Formula; Symmetry; Case; Method; Remark; Result
m-ZrO₂; -; Ba substitutional on Zr, total magnetic moment 1 μB for q = +1 and 0 μB for q = 0; HSE06 hybrid DFT; "the same atoms are lower as another defect; such values missed their lab check"; "ħΩ (charge +1, +1/0 configuration coordinate) 35 meV; lattice relaxation energy in charge state 0, starting from the relaxed structure of charge state +1 1.46 eV; Huang–Rhys factor in charge state 0, starting from the geometry of charge state +1 34; ħΩ (charge 0, +1/0 configuration coordinate) 38 meV; emission FWHM at 0 K for electron capture in charge state +1 0.64 eV"
antipolar o-ZrO₂ (Pbca) with 6.25% Lu cation substitution compensated by 1.56% vacancies on the O sublattice; -; epitaxial constraint: polar phase (001), biaxial strain +2%, orientation of lowest energy for this phase, 1 SQS, Zr₃₀Lu₂O₆₃; r²SCAN+rVV10; -; "effective number of nearest neighbors of Lu 6.4; average bond length of Lu 2.234 Å; effective number of nearest neighbors of Zr 6.7; average bond length of Zr 2.159 Å; effective number of nearest neighbors of O 3.4; average bond length of O 2.160 Å"
diamond-cubic Ge; -; complex formed by H in an interstitial position and substitutional Sn, at the measured lattice, charge 0, spin 1/2, about C3v symmetry, nucleus: Ge with 4 Ge at 2.45 Å, 4.11 Å from the atom with the most spin, mean of 3 alike; HSE06 hybrid DFT; "this charge is never the stable one; sensitive to the k-mesh; rough, as it's sensitive to the k-mesh; the isotropic part lacks core polarization"; "a_iso(⁷³Ge) -8.58 MHz; ⁷³Ge axial hyperfine parameter b (defined by A∥ = a + 2b) -1.14 MHz"
monoclinic HfO₂; -; oxygen divacancy, O sites: CN = 4 to Hf, d_avg = 2.20 Å, and CN = 3 to Hf, d_avg = 2.08 Å, M = 0 μB (q = +2), 1 μB (q = +1), metastable at q = +2; DD-r²SCAN; "the pair isn't bound at some charges; such barriers missed their lab check, and real ones can be far lower"; "classical electron-capture energy barrier from the crossing of the configuration-coordinate curves, initial charge +2 0.93 eV; Marcus barrier height for electron trapping at the defect with charge +2 0.83 eV"
a-As₂Se₃; -; reaction As-As + H2 → As-H + H-As of one molecule with one As-As bond, reacting bond 2.54 Å long, chosen for a low transition-state energy, attacked atom As bonded to 2 Se and 1 As, leaving atom As bonded to 2 Se and 1 As, angles 84° and 99° to the bond; rev-vdW-DF2 on r²SCAN+rVV10 geometries; "not checked against measurements; a learned potential made the glass"; energy of the pre-reaction complex relative to the gas-phase molecule and the bare glass -0.02 eV
ZrSi2; Cmcm; P migration by the interstitial mechanism, at rest P takes a site of Si and pushes that atom out, in the fastest direction, along [100]; PBEsol + harmonic transition-state theory on rescaled r²SCAN geometries and vibrations; "not checked against measurements; one saddle of the network is mostly a move of host atoms, with an assumed prefactor; a lower path may have been missed; most of the impurity would be trapped at vacancies, so a measured diffusivity would be lower"; "log10 of the diffusion coefficient in m²/s at 100 °C -20.2; log10 of the diffusion coefficient in m²/s at 400 °C -14.2; log10 of the diffusion coefficient in m²/s at 800 °C -11.5; apparent activation energy of the diffusion coefficient at 400 °C 0.98 eV; log₁₀ of the diffusivity prefactor in m²/s at 400 °C -6.9"
clean Co(0001); -; "C atom (bonded to 3 H and N; one of 2 alike) of intact adsorbed 1,3-dimethylimidazol-2-ylidene, θ = 1.19 nm⁻²"; r²SCAN ΔSCF on r²SCAN+rVV10 geometries; not checked against measurements; initial-state part of the C 1s shift (relative to C bonded to 3 H and N in gaseous IMe, after adding the adsorbate-free surface's work function) 1.79 eV
α-cristobalite SiO2(101) with 4.9 single silanols per nm²; -; "band of the O-H stretch of weakly hydrogen-bonded OH bonded to Si (the lower in wavenumber of 2 such; one mode per cell) at the reacting site before the step Zr-O-H* + HfCl4 → Zr-O-HfCl3* + HCl (earlier: ZrCl4 binds at O-H and loses Cl as HCl, then H2O replaces the grafted group's Cl with OH, releasing HCl (three times)), 1.6 nm² cell"; DFT (PBEsol); -; average length of the stretching bonds 0.985 Å
MgO; Fm3̄m; complex formed by a Ti substitutional on Mg and a Na substitutional on Mg, defect charge of +1; r2SCAN meta-GGA; -; "average partial charge from Bader analysis of 2 oxygen atoms 1.5 Å away from the defect center -1.47 e; average partial charge from Bader analysis of 2 oxygen atoms 2.5 Å away from the defect center -1.54 e; average partial charge from Bader analysis of 2 magnesium atoms 2.6 Å away from the defect center 1.67 e; average partial charge from Bader analysis of 2 oxygen atoms 2.6 Å away from the defect center -1.65 e; average partial charge from Bader analysis of 2 oxygen atoms 3.3 Å away from the defect center -1.55 e; average partial charge from Bader analysis of 2 oxygen atoms 3.4 Å away from the defect center -1.65 e"
amorphous In-Ga-Zn oxide (In:Ga:Zn = 1:4:1); -; "Ga atom (bonded to 4 O; 3.46 Å from the defect) at interstitial H (charge +1; as a hydroxyl; nearest metals Ga at 2.5 Å, Ga at 2.5 Å, Ga at 2.8 Å, Ga at 2.8 Å and In at 3.0 Å)"; r2SCAN meta-GGA; "such values missed their lab check; a learned potential made the glass; the sign means little, as η is near 1"; "C_Q (e²qQ/h) of ⁷¹Ga 14.4 MHz; quadrupole asymmetry parameter η 0.98"
amorphous In-Zn oxide (In:Zn = 1:3); -; "Zn atom (bonded to 3 O; to 4 O without the defect; 1.87 Å from the defect) at an O vacancy (charge 0; the missing O was bonded to 4 Zn; nearest metals Zn at 1.6 Å, Zn at 1.8 Å, Zn at 1.9 Å, Zn at 2.1 Å and Zn at 3.5 Å)"; r2SCAN meta-GGA; "such values missed their lab check; a learned potential made the glass"; "⁶⁷Zn NMR quadrupolar coupling parameter C_Q 15.6 MHz; quadrupole asymmetry parameter η 0.68"
Si-doped InSb (F-43m, 4.5×10²⁰ cm⁻³, 3.12% of In sites substituted); -; regular array of uncharged dopant atoms, r2SCAN+rVV10-optimized cell of the undoped host, spin-orbit effects omitted; r2SCAN meta-GGA; "the same calculation in HSE06 missed its lab check; the doped cell's gap is inverted"; calculated shift in bandgap energy from the undoped to the doped crystal (host-like band edges) -0.111 eV